{"compound": "Co₃Pt₄Cu", "space_group": "#139", "method": "DFT (r2SCAN)", "E_f [eV per atom]": -0.13}
{"compound": "manganite (MnO(OH))", "method": "r2SCAN+U", "E_f [eV per atom]": -1.67, "experiment": "formation enthalpy = -577 kJ/mol (monoclinic, 298 K)"}
{"compound": "Cu₃Mg₄ThO₁₂", "space_group": "#204", "method": "DFT (r2SCAN)", "E_f [eV per atom]": -1.87}
{"compound": "BeSO₄", "space_group": "#9", "method": "hybrid DFT (HSE06)", "E_f [eV per atom]": -1.92, "experiment": "BeSO4 (α, I-4): formation enthalpy = -288.05 kcal/mol (298 K)"}
{"compound": "Sr2Lu2O5", "space_group": "Cmcm", "method": "hybrid DFT (HSE06)", "E_f [eV per atom]": -3.23}
{"compound": "ZrCl3", "space_group": "P6322", "method": "r2SCAN+rVV10", "E_f [eV per atom]": -2.01, "experiment": "ZrCl3 (phase not stated): formation enthalpy = -171 kcal/mol (298 K)"}
{"compound": "CaMnO₂", "space_group": "#131", "method": "r2SCAN+U", "E_f [eV per atom]": -2.61}
{"compound": "Tl2Ba4Cu2O9", "space_group": "Pmmm", "method": "DFT (r2SCAN)", "E_f [eV per atom]": -1.80}